Sr4Si3GeF4 (space group Pm); HSE06; theoretical VBM–CBM gap: 0.9 eV
BaCuSn (space group P-6m2); r²SCAN; mean density of states in a window of roughly ±0.4 eV centred on EF: 0.672 states/eV per atom
LaPrRh6B4 (space group P6/mmm); SevenNet-l3i5 (machine-learned potential); E_form: -0.7 eV atom⁻¹
La3AuS6 (space group P-1), (110) face, 3.6 Å film; r²SCAN; surface energy: 0.5 J/m²
ScHf2N3 (space group P-3m1), (10-10) face, 13.7 Å film; PBEsol; mean density of states in a window of roughly ±0.2 eV centred on EF: 0.298 states/eV per atom
CaY3Ni8 (space group Cm), Zn_{Ni} (site 3 of 4), 1 in 24; PBEsol; ΔE_sub: 0.0 eV
Ti3VC3 (space group Cmcm), Ti_{i}⁰, 28-atom cell; optB88-vdW (remark: doubtful: the average over energy may be far from the value at the Fermi level itself, and can even change the other way); mean density of states in a window of roughly ±0.4 eV centred on EF: 0.473 states/eV per atom
Ca2MgO3 (space group P-3m1); r²SCAN; lattice constant a: 3.257 Å; c-axis lattice parameter: 8.000 Å
SrHf3As4 (space group P63/mmc); r²SCAN; lattice constant a: 3.908 Å; c-axis lattice parameter: 26.54 Å
Ta4V9 (space group R-3m), Mn_{V} (6-fold site), 1 in 36; PBEsol; mean density of states in a window of roughly ±0.4 eV centred on EF: 1.112 states/eV per atom
vacancy-ordered double perovskite Rb2ZrCl6, (111) face, 17.5 Å film; LDA; conduction band minimum below the vacuum level: 3.5 eV
Ta4AlC3 (space group P63/mmc); MS2; mean density of states in a window of roughly ±0.4 eV centred on EF: 0.304 states/eV per atom
Sc2IrPt (space group P4/mmm), (110) face, 4.5 Å film; r2SCAN+SOC; theoretical VBM–CBM gap: 0.0 eV
MgNbPd6 (space group P4/mmm), V_{Pd}⁰ (next to 4 Mg and 8 Pd), 32-atom cell, from the pure elements; LDA (remark: doubtful: it includes the strain energy of another functional's geometry); E_f: 2.0 eV
Mg3RuRh2Sn3 (space group P-62m), (10-10) face, 19.5 Å film; rMS-RPBEl; work function φ: 4.1 eV
Fe5Pt2PdNi2 (space group Pmmm), (110) face, 4.3 Å film; HSE12s; work function φ: 4.5 eV
Cu2ZnAl2 (space group P2/c), Ga_{Zn}, 1 in 6; HSE06; mean density of states in a window of roughly ±0.4 eV centred on EF: 0.185 states/eV per atom
Cd2HgTe3 (space group P3m1); r²SCAN; lattice constant a: 4.642 Å; c-axis lattice parameter: 22.71 Å
SrPtGe (space group P213), (001) face, 9.9 Å film; HISS; work function φ: 3.3 eV
Mg3Cd3SeSTe4 (space group Cm); r²SCAN; orientationally averaged effective hole mass (harmonic average): 0.372 m_0
Rb2HOCl (space group P21/m), (010) surface, 8.8 Å film; sX-LDA; theoretical VBM–CBM gap: 4.4 eV
Mg3Au2Zn2 (space group Cmmm); PBEsol; softest optical mode frequency at q = 0 (negative if unstable): 47.25 1/cm
Rb2VF4 (space group I4/mmm), neutral F vacancy (next to 1 V), 28-atom cell; r²SCAN; total magnetization of the cell: 1 Bohr magnetons; maximum local spin moment: 2.512 Bohr magnetons
W3Mo2Si10 (space group I4/mmm), Sb substituting for Si (site 2 of 5), 5% Sb; PBEsol; mean density of states in a window of roughly ±0.4 eV centred on EF: 0.165 states/eV per atom